First-principles data

[r²SCAN+D3(BJ)] WHf2ZrS5Se3 (Pm): density = 6.431 g/cm³, mean distance to the nearest neighbour = 2.527 Å, lattice constant a = 6.074 Å, lattice constant b = 3.474 Å, lattice constant c = 12.60 Å, β of the conventional cell = 91.02 °
[DFT-PBEsol] ordered Mg0.75Hg0.25 (No. 221): density = 5.499 g/cm³, mean distance to the nearest neighbour = 3.079 Å, lattice constant a = 4.355 Å, mean distance from the Hg site to its 12 nearest neighbours = 3.079 Å
[DFT-r2SCAN] Pb3STe2 (No. 139): density = 7.793 g/cm³, mean distance to the nearest neighbour = 3.077 Å, lattice constant a = 4.513 Å, lattice constant c = 19.02 Å, mean distance from the Pb site to its 6 nearest neighbours = 3.188 Å
[DFT-PBE] SiSn (P63mc): density = 4.388 g/cm³, mean distance to the nearest neighbour = 2.619 Å, lattice constant a = 4.272 Å, lattice constant c = 7.031 Å, shortest distance from Sn to another atom = 2.619 Å
[rev-vdW-DF2] BInN2 (No. 187): density = 4.187 g/cm³, mean distance to the nearest neighbour = 1.869 Å, lattice constant a = 3.238 Å, lattice constant c = 6.712 Å, mean distance from the In site to its 3 nearest neighbours = 1.869 Å
[DFT-PBE] SiTa2 (No. 140): density = 13.28 g/cm³, mean distance to the nearest neighbour = 2.609 Å, lattice constant a = 6.195 Å, lattice constant c = 5.080 Å, mean distance from the Si site to its 10 nearest neighbours = 2.623 Å [measured: density 13.56 g/cm³ (Al2Cu type), a = 6.157, c = 5.039 Å (Al2Cu type, tetragonal)]
[DFT-PBE] GeMgN2 (No. 14): density = 4.057 g/cm³, mean distance to the nearest neighbour = 1.929 Å, lattice constant a = 5.591 Å, lattice constant b = 6.560 Å, lattice constant c = 5.581 Å, β of the conventional cell = 91.96 ° [measured: GeMgN2 (Pna21): density 4.41 g/cm³ (X-ray density, X-ray powder diffraction)]
[DFT-PBE] CaNiPCl (I-4m2): density = 3.346 g/cm³, mean distance to the nearest neighbour = 2.504 Å, lattice constant a = 5.409 Å, lattice constant c = 11.21 Å, mean distance from the Ca site to its 5 nearest neighbours = 2.714 Å
[DFT-PBEsol] inverse trirutile Cr2O6W (No. 136), ferromagnetic (100) planes stacked antiferromagnetically: density = 6.973 g/cm³, mean distance to the nearest neighbour = 1.930 Å [measured: Cr2O6W (P42/mnm): density 6680 kg/m³]
[DFT-PBE] AlN2Y (No. 156): density = 4.143 g/cm³, mean distance to the nearest neighbour = 2.007 Å, lattice constant a = 3.478 Å, lattice constant c = 16.52 Å, mean distance from the Y site to its 4 nearest neighbours = 2.210 Å
[DFT-PBE] F3La (No. 221): density = 3.165 g/cm³, mean distance to the nearest neighbour = 2.342 Å, lattice constant a = 4.684 Å, mean distance from the La site to its 6 nearest neighbours = 2.342 Å [measured: F3La (P-3c1): density 5.9 g/cm³ (293 K)]
[PBE+D3(BJ)] ordered GaSe0.5S0.5 (No. 187) (remark: doubtful): density = 4.500 g/cm³, lattice constant c = 15.63 Å
[DFT-PBEsol] La2MgTl (No. 225): density = 7.053 g/cm³, mean distance to the nearest neighbour = 3.383 Å, lattice constant a = 7.814 Å, mean distance from the La site to its 8 nearest neighbours = 3.383 Å
[DFT-PBE] CuAg2TeS3I (Cm): density = 5.155 g/cm³, mean distance to the nearest neighbour = 2.445 Å, lattice constant a = 8.989 Å, lattice constant b = 7.621 Å, lattice constant c = 5.944 Å, β of the conventional cell = 94.62 °
[DFT-PBE] SrTiO3 (P4mm): density = 4.978 g/cm³, mean distance to the nearest neighbour = 2.071 Å, lattice constant a = 3.923 Å, lattice constant c = 3.977 Å, mean distance from the Sr site to its 4 nearest neighbours = 2.708 Å [measured: SrTiO3 (Pm-3m): density 5.13 g/cm³ (synthetic)]
[DFT-PBEsol] InLiO6Si2 (No. 25): density = 4.431 g/cm³, mean distance to the nearest neighbour = 1.777 Å, lattice constant a = 3.202 Å, lattice constant b = 6.943 Å, lattice constant c = 4.617 Å, mean distance from the Si site to its 5 nearest neighbours = 1.740 Å
[DFT-PBEsol] Ge4Ir2PdRu (No. 6): density = 12.04 g/cm³, mean distance to the nearest neighbour = 2.474 Å, lattice constant a = 5.704 Å, lattice constant b = 3.311 Å, lattice constant c = 6.446 Å, β of the conventional cell = 90.33 °
[DFT-PBE] cubic perovskite O3PbSn: density = 8.838 g/cm³, mean distance to the nearest neighbour = 2.234 Å, lattice constant a = 4.126 Å, mean distance from the Pb site to its 12 nearest neighbours = 2.918 Å [measured: O3PbSn (phase not stated): density 8.1 g/cm³]
[DFT-PBEsol] ordered Ga0.75Al0.25As (No. 8), Cm configuration, 46% heteroatomic pairs: density = 4.835 g/cm³, mean distance to the nearest neighbour = 2.458 Å, lattice constant a = 13.21 Å, lattice constant b = 8.021 Å, lattice constant c = 9.586 Å, β of the conventional cell = 133.6 °
[DFT-PBE] AsGaInSb (No. 160): density = 5.285 g/cm³, mean distance to the nearest neighbour = 2.651 Å, lattice constant a = 4.381 Å, lattice constant c = 21.62 Å, mean distance from the Ga site to its 4 nearest neighbours = 2.642 Å
[DFT-PBEsol] Ag2Al3Co (No. 156), ferromagnetic (10-10) planes stacked antiferromagnetically: density = 6.594 g/cm³, mean distance to the nearest neighbour = 2.625 Å
[DFT-PBEsol] Si5Sn (No. 119): density = 3.240 g/cm³, mean distance to the nearest neighbour = 2.404 Å, lattice constant a = 3.964 Å, lattice constant c = 16.91 Å, mean distance from the Sn site to its 4 nearest neighbours = 2.544 Å
[DFT-PBEsol] AlAsInSb (No. 160): density = 4.924 g/cm³, mean distance to the nearest neighbour = 2.611 Å, lattice constant a = 4.306 Å, lattice constant c = 21.33 Å, mean distance from the In site to its 4 nearest neighbours = 2.712 Å
[DFT-PBEsol] InLi2O4Rh (No. 164): density = 4.916 g/cm³, mean distance to the nearest neighbour = 1.855 Å, lattice constant a = 3.218 Å, lattice constant c = 11.13 Å, mean distance from the In site to its 6 nearest neighbours = 2.180 Å
[DFT-PBEsol] CaO6SrTi2 (No. 107): density = 4.510 g/cm³, mean distance to the nearest neighbour = 2.020 Å, lattice constant a = 5.460 Å, lattice constant c = 7.891 Å, mean distance from the Ca site to its 12 nearest neighbours = 2.766 Å
[DFT-PBE] cubic HfO3Pb, optimization started from an orthorhombic Pmmm cell: density = 9.976 g/cm³, mean distance to the nearest neighbour = 2.254 Å, lattice constant a = 4.164 Å, shortest distance from Pb to another atom = 2.944 Å
[DFT-r2SCAN] LiIr2Sn (Fm-3m): density = 14.42 g/cm³, mean distance to the nearest neighbour = 2.672 Å, lattice constant a = 6.171 Å, mean distance from the Ir site to its 8 nearest neighbours = 2.672 Å
[DFT-PBEsol] O3PbRu (No. 140): density = 9.804 g/cm³, mean distance to the nearest neighbour = 2.094 Å, lattice constant a = 5.508 Å, lattice constant c = 7.956 Å, mean distance from the Pb site to its 12 nearest neighbours = 2.784 Å
[DFT-PBE] Cr3SnO8 (Pmmm): density = 5.334 g/cm³, mean distance to the nearest neighbour = 1.929 Å, lattice constant a = 3.007 Å, lattice constant b = 6.452 Å, lattice constant c = 6.461 Å, mean distance from the Sn site to its 6 nearest neighbours = 2.032 Å
[DFT-PBE] AlCMn3 (No. 221), ferromagnetic (111) planes stacked antiferromagnetically: density = 6.055 g/cm³, mean distance to the nearest neighbour = 2.062 Å
[DFT-PBE] TaSi5C6 (P31m): density = 4.908 g/cm³, mean distance to the nearest neighbour = 1.901 Å, lattice constant a = 5.517 Å, lattice constant c = 5.049 Å, mean distance from the Ta site to its 4 nearest neighbours = 2.114 Å
[DFT-PBE] CrN3TiW (No. 156) (remark: doubtful): density = 9.571 g/cm³, mean distance to the nearest neighbour = 2.075 Å, lattice constant a = 2.927 Å, lattice constant c = 15.23 Å, mean distance from the W site to its 6 nearest neighbours = 2.193 Å